Within transition-state theory on HSE06-D3(BJ)//r²SCAN+rVV10, the reaction [C4H4N]* + MoCl5 → Cl* + [C4H4N]MoCl4 at a full inhibitor layer of pyrrole (bound by pyrrole + OH* → C4H4N* + H2O; 2.7 per nm²), less one molecule per cell, on a-Al2O3 slab with 7.2 surface OH per nm² (1.11 nm² cell, gas at 10 Pa) (remark: not checked against measurements; from a constrained structure, not a true saddle; its electronic state is in doubt; one patch of a glass that a learned potential made; the slab has a lower form; with estimated vibrations) is found to have an Arrhenius activation energy for reaction from the adsorbed state (400 °C) of 0.77 eV and a base-10 logarithm of the unimolecular rate constant from the adsorbed state in s⁻¹ at 400 °C of 7.4.

Within transition-state theory on HSE06-D3(BJ)//r²SCAN+rVV10, the reaction [C5H7O2]* + Ru(C6H6)(chd) → [C5H7O2]Ru(C6H6)* + chd (Ru(C6H6)(chd) = (benzene)(1,3-cyclohexadiene)ruthenium) at a full inhibitor layer of acetylacetone (enol) (bound by Hacac + NH2* → C5H7O2* + NH3; 3.4 per nm²), less one molecule per cell, on a-Si3N4 with an areal density of 4.3 per nm² for NH2 and 4.3 per nm² for NH (1.16 nm² cell, gas at 10 Pa) (remark: not checked against measurements; from a constrained structure, not a true saddle; its edge-sharing tetrahedra may be unusually reactive; one patch of a glass that a learned potential made; the slab has a lower form; the true top may be higher; with estimated vibrations) is found to have an Arrhenius activation energy for reaction from the adsorbed state (250 °C) of 2.86 eV, a base-10 logarithm of the unimolecular rate constant from the adsorbed state in s⁻¹ at 250 °C of -14.3 and a log10 of the reaction probability per impingement at T = 250 °C of -27.1.

The reaction Hf(NMe2)4 → HfC8H24N4(H)* (in which the surface's O-H bond parts, with what it took from the surface in brackets; Hf(NMe2)4 = tetrakis(dimethylamido)hafnium) at a full inhibitor layer of pyrrole (bound by pyrrole + OH* → C4H4N* + H2O; 3.3 per nm²) on a-HfO2 slab with 6.7 surface OH per nm² (1.19 nm² cell, gas at 10 Pa) was studied in transition-state theory on HSE06-D3(BJ)//r²SCAN+rVV10 (remark: not checked against measurements; from a constrained structure, not a true saddle; one patch of a glass that a learned potential made; the top may be a constrained point on the way into the layer; with estimated vibrations), where its Arrhenius activation energy for reaction from the adsorbed state (250 °C) equals 0.46 eV, its base-10 logarithm of the unimolecular rate constant from the adsorbed state in s⁻¹ at 250 °C equals 3.3, its log10 of the reverse rate constant in s⁻¹ at 250 °C equals 3.7 and its log10 of forward reaction events per site per second at 250 °C, disregarding the reverse reaction equals -2.2.

The reaction [C8H17S]* + Ru(EtCp)2 → EtCp* + [C8H17S]Ru(EtCp) (Ru(EtCp)2 = bis(ethylcyclopentadienyl)ruthenium) at a full inhibitor layer of 1-octanethiol (bound by OctSH → C8H17S* + ½ H2; 6.1 per nm²) on Cu (111), bare (1.48 nm² cell, gas at 10 Pa) was studied in transition-state theory on r²SCAN+rVV10 (remark: not checked against measurements; an inhibitor lifts off the surface, over an unknown barrier; from a constrained structure, not a true saddle; with estimated vibrations), where its Arrhenius activation energy for reaction from the adsorbed state (250 °C) equals 8.60 eV, its log10(ν / s⁻¹) of the reaction out of the adsorbed state at 250 °C equals 13.9, its base-10 logarithm of the unimolecular rate constant from the adsorbed state in s⁻¹ at 250 °C equals -68.9 and its log10 of the reaction probability per impingement at T = 250 °C equals -83.9.

Within transition-state theory on rev-vdW-DF2//r²SCAN+rVV10, the reaction MoCl5 → MoCl4* + Cl* at a full inhibitor layer of diethyl sulfide (bound by Et2S → C2H5S* + C2H5*; 2.7 per nm²) on bare W(110) (1.48 nm² cell, gas at 10 Pa) (remark: not checked against measurements; from a constrained structure, not a true saddle; the inhibitors move aside, over an unknown barrier; with estimated vibrations) is found to have an Arrhenius activation energy for reaction from the adsorbed state (400 °C) of 0.77 eV, a base-10 logarithm of the unimolecular rate constant from the adsorbed state in s⁻¹ at 400 °C of 7.4, a log10 of the reverse rate constant in s⁻¹ at 400 °C of 11.8 and a log10 of forward reaction events per site per second at 400 °C, disregarding the reverse reaction of 4.1.

Within transition-state theory on r²SCAN+rVV10, the reaction O-H* + Si2H6 → O-SiH2(SiH3)* + H2 on methyl-terminated amorphous SiO2 with residual OH (2.8 Si-CH3 and 1.4 OH per nm²), a model of SiOCH (1.45 nm² cell, gas at 10 Pa) (remark: this method missed its lab check on sticking probabilities; one patch of a glass that a learned potential made; the slab may have a lower form) is found to have an Arrhenius activation energy for reaction from the adsorbed state (250 °C) of 1.47 eV, a log10(ν / s⁻¹) of the reaction out of the adsorbed state at 250 °C of 11.4, a base-10 logarithm of the unimolecular rate constant from the adsorbed state in s⁻¹ at 250 °C of -2.8, a log10 of the reverse rate constant in s⁻¹ at 250 °C of -11.2 and a log10 of the reaction probability per impingement at T = 250 °C of -15.1.

The reaction [C2H5S]* + HfCl4 → Cl* + [C2H5S]HfCl3 at a full inhibitor layer of ethanethiol (bound by EtSH → C2H5S* + ½ H2; 6.3 per nm²) on Ru (0001), bare (1.57 nm² cell, gas at 10 Pa) was studied in transition-state theory on r²SCAN+rVV10 (remark: not checked against measurements; from a constrained structure, not a true saddle; with estimated vibrations), where its Arrhenius activation energy for reaction from the adsorbed state (250 °C) equals 1.65 eV, its log10(ν / s⁻¹) of the reaction out of the adsorbed state at 250 °C equals 12.0, its base-10 logarithm of the unimolecular rate constant from the adsorbed state in s⁻¹ at 250 °C equals -3.9 and its log10 of the reaction probability per impingement at T = 250 °C equals -17.4.

The reaction SiH3Cl → SiH3* + Cl* on bare Ge(100), with buckled dimers (p(2×2)) (1.28 nm² cell, gas at 10 Pa) was studied in transition-state theory on rev-vdW-DF2//r²SCAN+rVV10 (remark: this method missed its lab check on sticking probabilities; a lower path may exist), where its Arrhenius activation energy for reaction from the adsorbed state (250 °C) equals 0.30 eV, its base-10 logarithm of the unimolecular rate constant from the adsorbed state in s⁻¹ at 250 °C equals 8.4, its log10 of the reverse rate constant in s⁻¹ at 250 °C equals 1.7 and its log10 of forward reaction events per site per second at 250 °C, disregarding the reverse reaction equals 0.5.

Within transition-state theory on optB88-vdW//r²SCAN+rVV10, the reaction GaMe3 → C3H8Ga* + H* (by C-H scission; GaMe3 = trimethylgallium) at a full inhibitor layer of butanethiol (bound by BuSH → C4H9S* + ½ H2; 5.9 per nm²), less one molecule per cell, on Mo (110), bare (1.54 nm² cell, gas at 10 Pa) (remark: not checked against measurements; from a constrained structure, not a true saddle; the top may be a constrained point on the way into the layer; with estimated vibrations) is found to have an Arrhenius activation energy for reaction from the adsorbed state (250 °C) of 1.16 eV, a base-10 logarithm of the unimolecular rate constant from the adsorbed state in s⁻¹ at 250 °C of 0.9 and a log10 of the reaction probability per impingement at T = 250 °C of -11.1.

The reaction Si-H* + TiI4 → Si-I* + TiHI3 on H-terminated Si(100)-(2×1), one H per surface dimer atom (1.18 nm² cell, gas at 10 Pa) was studied in transition-state theory on r²SCAN+rVV10 (remark: this method missed its lab check on sticking probabilities), where its Arrhenius activation energy for reaction from the adsorbed state (250 °C) equals 1.02 eV, its log10(ν / s⁻¹) of the reaction out of the adsorbed state at 250 °C equals 12.2, its base-10 logarithm of the unimolecular rate constant from the adsorbed state in s⁻¹ at 250 °C equals 2.4, its log10 of the reverse rate constant in s⁻¹ at 250 °C equals 8.9 and its log10 of the reaction probability per impingement at T = 250 °C equals -11.7.

Within transition-state theory on rev-vdW-DF2//r²SCAN+rVV10, the reaction Ru(EtCp)(dmpd) → Ru(dmpd)* + EtCp* (Ru(EtCp)(dmpd) = (2,4-dimethylpentadienyl)(ethylcyclopentadienyl)ruthenium) at a full inhibitor layer of acetylacetone (enol) (bound by Hacac → C5H7O2* + ½ H2; 3.4 per nm²) on clean (100)-oriented TiN surface (1.78 nm² cell, gas at 10 Pa) (remark: not checked against measurements; a surface atom is drawn up, over an unknown barrier; from a constrained structure, not a true saddle; its electronic state is in doubt; with estimated vibrations) is found to have an Arrhenius activation energy for reaction from the adsorbed state (250 °C) of 5.66 eV, a base-10 logarithm of the unimolecular rate constant from the adsorbed state in s⁻¹ at 250 °C of -40.7 and a log10 of the reaction probability per impingement at T = 250 °C of -55.7.

The reaction [C2H5O]* + HfCl4 → Cl* + [C2H5O]HfCl3 at a full inhibitor layer of ethanol (bound by EtOH → C2H5O* + ½ H2; 5.4 per nm²), less one molecule per cell, on bare Co(0001) (1.47 nm² cell, gas at 10 Pa) was studied in transition-state theory on optB88-vdW//r²SCAN+rVV10 (remark: not checked against measurements; from a constrained structure, not a true saddle; the reference layer relaxed to a lower form; the top may be a constrained point on the way into the layer; with estimated vibrations), where its Arrhenius activation energy for reaction from the adsorbed state (250 °C) equals 0.42 eV, its base-10 logarithm of the unimolecular rate constant from the adsorbed state in s⁻¹ at 250 °C equals 9.6 and its log10 of the reaction probability per impingement at T = 250 °C equals -3.6.